Simulation summary

Within r2SCAN on HSE06 geometries, Mg on the Hf site paired with C on the O site (MgHf–CO) in polar orthorhombic HfO2 in Pca21, #29 (q = +1, S = 1/2, 3-fold coordinated O site with a mean Hf–O distance of 2.10 Å, approximate C1 symmetry) (remark: the electron may be partly the host's own) is found to have a spin population summed over all C atoms of 0.57 electrons, a spin population summed over all Hf atoms of 0.11 electrons, a spin population summed over all Mg atoms of 0.02 electrons and a spin population summed over all O atoms of 0.29 electrons.
Mg on the Si site (MgSi) in beta-SiC (3C polytype, charge 0, spin 1, about C3v symmetry, nucleus: C with 4 Si at 1.88 to 1.89 Å, 2.92 Å from the atom with the most spin, mean of 6 alike) was studied in r2SCAN on HSE06 geometries, where its N↑ − N↓ in the atom's Voronoi cell equals 0.050 electrons.
Within optB88-vdW on rev-vdW-DF2 geometries, an ordered monolayer of the thiol C10H5F17S (R-SH → RS* + ½ H2, R = 1H,1H,2H,2H-perfluorodecyl) on bare Pd(111) (3.05 molecules per nm², 1 per cell) (remark: not checked against measurements; r2SCAN+rVV10's magnetism here may be an artefact; noisy by about 0.05 eV) is found to have a work function of the bare surface of 5.59 eV.
A Ga atom (bonded to 4 O; 3.61 Å from the defect) at an O vacancy with one H 3.4 Å away (charge +1; as H on metal; the missing O was bonded to 2 Ga and 1 Zn; the metals nearest to the vacant site are Ga at 1.7 Å, Ga at 2.0 Å, Zn at 2.1 Å, Ga at 3.3 Å and Zn at 3.4 Å) in amorphous gallium zinc oxide with an atomic Ga:Zn ratio of 2:1 was studied in r²SCAN (remark: not checked against measurements; a learned potential made the glass; without the cell's charged background, about 0.2 eV higher per unit of positive charge; with the core hole its sign may differ), where its ΔE_B(Ga 1s, initial state) with respect to the pristine-film Ga average equals -0.40 eV and its initial-state gallium 1s core-electron binding energy minus that of the same atom without the defect equals -0.36 eV.
Within LAK on r2SCAN geometries, an O atom (bonded to 2 In and 1 Zn; 3.24 Å from the defect) at an O vacancy (charge 0; the missing O was bonded to 4 In; nearest metals In at 1.7 Å, In at 2.4 Å, In at 2.5 Å, In at 2.8 Å and Zn at 3.7 Å) in amorphous indium zinc oxide with an atomic In:Zn ratio of 2:1 (remark: such values missed their lab check; a learned potential made the glass; includes a lasting rearrangement of the glass) is found to have a ¹⁷O quadrupolar coupling constant C_Q of 4.15 MHz.
Within DD-r2SCAN, an Ag interstitial defect (Ag_i) in alpha-Al2O3 (total magnetic moment 2 μB for q = +3 and 1 μB for q = +2) (remark: the same atoms are lower as another defect) is found to have a (+2/+3) triple donor level above the valence band of 1.96 eV and a (+2/+3) triple donor level below the conduction band of 8.19 eV.
Within ωB97M-V//ωB97X-D3(BJ), the reactant complex of the gas-phase abstraction Ti(CH3)2Cp2 + NH2 → Ti(CH2)(CH3)Cp2 + NH3 (doublet state) (remark: not checked against measurements) is found to have an enthalpy at 298 K with respect to the infinitely separated reactants of -7.9 kJ/mol.
Within HSE06 on r2SCAN geometries, the recoil ejection of O from the surface of α-quartz SiO2(10-10) with 7.6 vicinal silanols per nm² (kick along the outward normal to the O atom, which has 2 O-Si bonds to the surface and lies 1.12 Å below the highest atom, 1.31 nm² cell at 0 K) (remark: not checked against measurements) is found to have a neutral O removal energy at frozen geometry of 9.25 eV.
the reaction N2H4* → 2 NH2* on Mo(110) precovered with 1.7 C6H6 per nm² (1.75 nm² cell) was studied in harmonic transition-state theory on RPBE//rev-vdW-DF2, where its log10 k_fwd (s⁻¹) at 200 °C equals 11.6, its log10 k_fwd (s⁻¹) at 300 °C equals 11.9, its log10 k_fwd (s⁻¹) at 400 °C equals 12.2 and its log10(k_rev/s⁻¹) at 300 °C, per site at unit coverages equals -11.1.
An O atom (neighbours Ga at 1.89 Å (which has 3 O), In at 2.14 Å (5 O), In at 2.29 Å (5 O), In at 2.29 Å (6 O); 2.27 Å from the defect) at an O vacancy (charge 0; the missing O was bonded to 2 In and 1 Ga; nearest metals Ga at 1.5 Å, In at 1.6 Å, In at 2.3 Å, In at 3.2 Å and In at 3.5 Å) in amorphous In-Ga-Zn oxide (In:Ga:Zn = 10:1:1) was studied in HSE06 on r2SCAN geometries (remark: such values missed their lab check; a learned potential made the glass), where its ¹⁷O quadrupolar coupling constant C_Q equals 3.18 MHz and its asymmetry parameter η of the electric field gradient tensor equals 0.58.
The reaction Te-O + NH3 → Te-NH2 + H-O of one molecule with one Te-O bond in amorphous TeO2 (lowest found in a search over such bonds) was studied in r2SCAN on r2SCAN+rVV10 geometries (remark: barely checked against measurements; a learned potential made the glass; probably about 0.2 eV too low, to judge by coupled cluster on molecules), where its reaction barrier measured from the free molecule and the empty glass equals 0.91 eV.
Within rev-vdW-DF2, the reaction Cu(P(CH3)3)(Cp)* → Cu(Cp)* + P(CH3)3* on Cu(111) (remark: this method missed its lab check) is found to have an E_a from the adsorbed reactant of 0.41 eV and an E_a,app (from the gas-phase reactant) of -1.31 eV.
The etch step (*O)SiF3 + HF(g) + HF(g) → *OH + HF(g) + SiF4(g) (HF breaking the last Si-O back bond, with a second HF as the proton's relay; once the site has reacted with 2 HF; the site also has a dative bond to *NH2) on amorphous Si2N2O surface bearing 1.7 NH2 groups, 3.4 OH groups and 3.4 NH groups per square nanometer (Si centre, initial d(Si–F) = 1.64, 1.64, 1.67 Å, d(Si–N) = 1.75 Å, d(Si–O) = 1.77 Å, breaking the bond initially 1.77 Å long, 1.18 nm² cell) was studied in rev-vdW-DF2//r2SCAN+rVV10 (remark: not checked against measurements; one patch of a glass that a learned potential made; one site of one small amorphous model; the reference surface relaxed to a lower form; the surface is metastable, as it has a lower form), where its ΔE_r for the most favorable site identified (isolated reactants → isolated products) equals -0.45 eV.
Within a collision-limit estimate on ωB97M(2)//PBE0-D3(BJ), the gas-phase reaction Mo(CO)5(PF3) → Mo(CO)5 + PF3 (remark: not checked against measurements) is found to have a maximum possible log10 k∞ at 200 °C, k∞ in s⁻¹ of 0.3, a maximum possible log10 k∞ at 300 °C, k∞ in s⁻¹ of 3.6 and a maximum possible log10 k∞ at 400 °C, k∞ in s⁻¹ of 5.8.
An O atom (bonded to 4 In; 3.56 Å from the defect) at interstitial H (charge -1; as a hydroxyl; nearest metals Zn at 2.4 Å, In at 2.6 Å, In at 2.6 Å, In at 2.7 Å and In at 2.9 Å) in amorphous indium zinc oxide with an atomic In:Zn ratio of 5:1 was studied in LAK on r2SCAN geometries (remark: such values missed their lab check; a learned potential made the glass; metals trap two of the electrons, and in HSE06 such forms are almost never as stable as charge +1; includes a lasting rearrangement of the glass), where its ¹⁷O quadrupolar coupling constant C_Q equals -2.42 MHz.
the AbC AbC-stacked SnSSe/PtSe2 heterobilayer with SnSSe on top, ordered S-Sn-Se from the bottom (stacking order: bottom → top, anions: uppercase, in-plane lattices: strained to match) was studied in rev-vdW-DF2 with spin-orbit coupling (remark: not checked against measurements; rough, as the gap is nearly or fully closed), where its E_VBM − E_vac (top-side vacuum, k at 0.31 of Γ→K) equals -5.315 eV, its VBM weight on layer 1 from the bottom equals 83 %, its VBM weight on layer 2 from the bottom equals 17 %, its conduction band edge at M with respect to the vacuum level above the slab equals -5.226 eV, its share of the CBM partial charge density in layer 1 from the bottom equals 12 % and its share of the CBM partial charge density in layer 2 from the bottom equals 88 %.
Within harmonic transition-state theory on r2SCAN+rVV10//rev-vdW-DF2, the surface reaction CF3CHCHC(CF3)O* → CF3CCHC(CF3)O* + H* over θ-CuAl2(101) (Al/Cu termination) (remark: the same calculation in rev-vdW-DF2 missed its lab check on barriers) is found to have a log10(k_rev/s⁻¹) at 300 °C, per site at unit coverages of 2.7 and a log10 γ at 300 °C, γ = reaction probability per gas-surface collision of 0.0.
gaseous WCl5(NEt2)⁺ (doublet, cation of: pentachloro(diethylamido)tungsten) was studied in ωB97X-D3(BJ) (remark: the ion is at best metastable), where its largest angle subtended at W by Cl and N equals 180 °.
gaseous Hf(CF3)(NMe2)3 (name: tris(dimethylamido)(trifluoromethyl)hafnium) was studied in binary-encounter-Bethe (BEB) theory on Hartree-Fock orbitals with an ωB97M-V threshold (remark: not checked against measurements), where its electron-impact total ionization cross section (TICS) at 70 eV equals 30.2 Å², its electron-impact total ionization cross section (TICS) at 100 eV equals 30.2 Å², its electron-impact total ionization cross section (TICS) at 200 eV equals 25.0 Å², its electron-impact total ionization cross section (TICS) at 500 eV equals 15.2 Å² and its electron-impact total ionization cross section (TICS) at 1000 eV equals 9.33 Å².
Within r2SCAN+rVV10, the etch step O2(g) → O (on 1 Mo and 1 S) + O (on 3 Mo) (O2 breaking its O-O bond) on monolayer MoS2 with one in 16 top-layer S atoms missing (A_cell = 1.40 nm²) (remark: not checked against measurements) is found to have an initial-state adsorption energy E_ad (negative for binding) of -2.23 eV and a reaction energy from separated reactants to product of -3.90 eV.
the aqueous conversion of [Hf(HPO4)(H2PO4)(OH)3(H2O)]²⁻ (distorted octahedral, singlet, ligand bound by 2 phosphoryl O, protonated at phosphoryl O ×3) to [Hf(H2PO4)2(OH)4]²⁻ (octahedral, singlet, ligand bound by 2 phosphoryl O, protonated at phosphoryl O ×4) (balanced by liquid water; ligand, in any protonation state: phosphate) was studied in PBE0-D3(BJ)/SMD//B3LYP-D4 with no outer waters (remark: not checked against measurements), where its standard Gibbs energy change (ΔG°, 25 °C) equals 6.1 kJ/mol.
The reaction SiH3CH3(g) + H* → SiH2CH3* + H2(g) (exchange with a surface group; the two bonds swap partners) at a surface Ge atom on H-covered Ge(110) (1.36 nm² cell) was studied in transition-state theory on ωB97M-V//r2SCAN+rVV10 with a CCSD(T) cluster correction (remark: not checked against measurements), where its log10 of the rate in s⁻¹ per unoccupied site for gas-phase reactant at 1 Torr crossing the barrier at 300 °C equals -18.3, its log10 of the rate in s⁻¹ per unoccupied site for gas-phase reactant at 1 Torr crossing the barrier at 400 °C equals -15.2, its log10 of the rate in s⁻¹ per unoccupied site for gas-phase reactant at 1 Torr crossing the barrier at 500 °C equals -12.8, its lg(k/s⁻¹), adsorbed state → TS, at 300 °C equals -10.2, its lg(k/s⁻¹), adsorbed state → TS, at 400 °C equals -6.9 and its lg(k/s⁻¹), adsorbed state → TS, at 500 °C equals -4.4.
Randomly placed interstitial C atoms in NiAl in Pm-3m (2.8 per 100 lattice sites, begun on the site that a learned potential chose) was studied in GGA-PBEsol (remark: the interstitials may not be on their most stable site; many interstitials left their starting site), where its change in energy per interstitial if begun instead on the site that a DFT search chose equals 0.00 eV.
Mo on the Al site (MoAl) in tetragonal ordered In0.5Al0.5P in P-4m2, #115 was studied in HSE, where its highest stable charge q equals 1 e and its lowest stable charge state equals -1 e.
Within DD-r2SCAN, N on O's site next to P on Si's site in ZrSiO4 in I41/amd (in its lowest form at each charge) (remark: not checked against measurements) is found to have a relaxation volume of the defect with charge 0 of -0.4 Å3, a dE_f/dε for biaxial strain in the (001) plane, tension positive, q = 0 of -25 meV/%, a rate of change of the formation energy with uniaxial-stress tensile strain along [100], q = 0, lowest value over orientations of -16 meV/% and a strain derivative of the defect formation energy for uniaxial stress along [100] (tensile strain positive), charge state 0, maximum over defect orientations of -7 meV/%.
The metal atom (of those within 4 Å) whose 1s level changes most at interstitial H (charge +1) in amorphous In-Ga-Zn oxide (In:Ga:Zn = 1:3:6) was studied in r2SCAN ΔSCF (remark: not checked against measurements; a learned potential made the glass; without the cell's charged background, about 0.2 eV higher per unit of positive charge; some sites aren't minima in HSE06; some sites include a lasting rearrangement of the glass), where its ΔE_B(Zn 2p) relative to the Zn average in the defect-free film (mean of 22 sites where the atom is Zn) equals 0.31 eV, its minimum Zn 2p core-level shift (CLS) across 22 Zn sites, referenced to the mean Zn binding energy in the defect-free film equals -0.33 eV, its XPS binding-energy shift of Zn 2p from the zinc average in the defect-free film (highest value among 22 sites where the probed atom is Zn) equals 1.15 eV, its average Zn 2p chemical shift for zinc bonded to 3 O (4 sites, relative to the mean zinc binding energy in the defect-free film) equals 0.67 eV, its average Zn 2p chemical shift for zinc bonded to 4 O (15 sites, relative to the mean zinc binding energy in the defect-free film) equals 0.28 eV and its average Zn 2p chemical shift for zinc bonded to 5 O (3 sites, relative to the mean zinc binding energy in the defect-free film) equals -0.03 eV.
Within harmonic transition-state theory on optB88-vdW//rev-vdW-DF2, the reaction Ir(MeCp)(chd)* + O* → Ir(cyclo[CH2CHCHCHCHCH])(MeCp)* + OH* on Ir(111) (chd: 1,3-cyclohexadiene) (remark: the same calculation in rev-vdW-DF2 missed its lab check on barriers; an adsorbate's ring lies on the surface, and has nearly left its metal) is found to have a log10(k_rev/s⁻¹) at 300 °C, per site at unit coverages of -15.6.
Within optB86b-vdW on r2SCAN geometries, vacancy-mediated migration of Ca in hexagonal Os in P63/mmc, #194 (Os-site substitutional–vacancy pair, vacancy also on the Os site) (remark: the same calculation in r2SCAN missed its lab check on differences between solutes) is found to have an activation energy for diffusion including vacancy formation, thermal equilibrium vacancies of 5.45 eV and a diffusion activation energy at constant vacancy concentration of 2.15 eV.
Within r2SCAN-D4/SMD//B3LYP-D4, the aqueous cleavage of the Si-N bond of Si(OSiH3)2(NH2)-NHSiH3 (a cluster model of silicon oxynitride) by H2F3⁻ (3 further explicit waters, etchant at 1 mol/L, associative path) (remark: this method missed its lab check) is found to have a free energy of the pre-reaction complex with respect to the isolated reactants at 25 °C of 11.1 kJ/mol, a G(TS1) − G(separated reactants) for Si–F formation at 25 °C of 17.7 kJ/mol, a G(first intermediate, adduct) − G(separated reactants) at 25 °C of -37.5 kJ/mol, a Gibbs free energy of the second intermediate (adduct) relative to the separated reactants at 25 °C of -14.5 kJ/mol, a Gibbs energy ΔG of transition state 3 (silicon–fluorine bond formation) at 25 °C with respect to the reactants at infinite separation of 11.7 kJ/mol and a free energy of adduct intermediate IM3 with respect to the isolated reactants at 25 °C of -67.4 kJ/mol.
An O atom (bonded to 3 Ga; 3.60 Å from the defect) at an O vacancy with one H 4.0 Å away (charge +1; as H on metal; the missing O was bonded to 3 Ga; the metals nearest to the vacant site are Ga at 1.7 Å, Ga at 2.1 Å, Ga at 2.4 Å, Ga at 3.0 Å and Ga at 3.4 Å) in amorphous gallium zinc oxide with an atomic Ga:Zn ratio of 5:1 was studied in r²SCAN (remark: such values missed their lab check; a learned potential made the glass; includes a lasting rearrangement of the glass), where its ¹⁷O quadrupolar coupling constant C_Q equals 5.47 MHz and its asymmetry parameter η of the electric field gradient tensor equals 0.28.
Within HSE, F on O's site next to Zr on La's site in hexagonal La2O3 in P-3m1 (in its lowest form at each charge) (remark: not checked against measurements) is found to have a (+1/+2) double donor level above the valence band of 4.64 eV, a pressure coefficient of ε(+2/+1) − E_V of 4 meV/GPa and a rate of change with pressure of E_C − E_T for the (+2/+1) level of 1 meV/GPa.
Ti on the Hf site paired with Al on the Si site (TiHf–AlSi) in hafnon (HfSiO4) (charge +2, spin 3/2, about C1 symmetry, nucleus: Ti with 7 O at 1.93 to 2.30 Å, part of the defect, 4.64 Å from the atom with the most spin) was studied in HSE (remark: transition-metal guests' couplings missed their lab check; the orbital term is left out, and may be large), where its A_dip(⁴⁷Ti) (A∥ = A_iso + 2A_dip) equals 0.08 MHz.